First-principles data

## supported Bi_6 cluster on W(110) with a half-monolayer (2×1) adlayer of O in 3-fold hollows, lowest in energy among the flat-lying isomers
r2SCAN+rVV10 results
remark: the flat form isn't level
shortest Bi-Bi bond length in the cluster: 3.00 Å
distance to the nearest surface O atom: 2.63 Å
cluster net charge from Bader analysis: 0.50 e
Hirshfeld-partitioned net spin moment on the supported cluster: 0.0 μ_B
cluster–support adhesion energy, E_adh (gas-phase cluster fixed in the adsorbed geometry as reference, positive for binding): 9.78 eV

## a 5-atom Bi cluster on bare ZrN(100), lowest flat-lying form
r2SCAN+rVV10 results
remark: the flat form isn't level
shortest Bi-Bi bond length in the cluster: 3.00 Å
distance to the nearest surface N atom: 2.32 Å
cluster net charge from Bader analysis: -1.86 e
Hirshfeld-partitioned net spin moment on the supported cluster: 0.0 μ_B
cluster–support adhesion energy, E_adh (gas-phase cluster fixed in the adsorbed geometry as reference, positive for binding): 8.21 eV

## a 6-atom Bi cluster on Al(111), lowest heaped or upright form
r2SCAN+rVV10 results
shortest Bi-Bi bond length in the cluster: 3.01 Å
distance to the nearest surface Al atom: 2.78 Å
Hirshfeld-partitioned net spin moment on the supported cluster: 0.0 μ_B
cluster–support adhesion energy, E_adh (gas-phase cluster fixed in the adsorbed geometry as reference, positive for binding): 8.58 eV

## supported Bi_6 cluster on Mo(110) with a half-monolayer (2×1) adlayer of O in 3-fold hollows, lowest in energy among the heaped or upright isomers
r2SCAN+rVV10 results
shortest Bi-Bi bond length in the cluster: 3.03 Å
distance to the nearest surface Mo atom: 2.80 Å
cluster net charge from Bader analysis: 0.44 e
Hirshfeld-partitioned net spin moment on the supported cluster: 0.0 μ_B
cluster–support adhesion energy, E_adh (gas-phase cluster fixed in the adsorbed geometry as reference, positive for binding): 8.89 eV

## Bi_3 on clean GaAs(110), lowest in energy among the heaped or upright isomers
r2SCAN+rVV10 results
shortest Bi-Bi bond length in the cluster: 2.89 Å
distance to the nearest surface As atom: 2.69 Å
cluster net charge from Bader analysis: 0.17 e
Hirshfeld-partitioned net spin moment on the supported cluster: 0.7 μ_B
cluster–support adhesion energy, E_adh (gas-phase cluster fixed in the adsorbed geometry as reference, positive for binding): 2.72 eV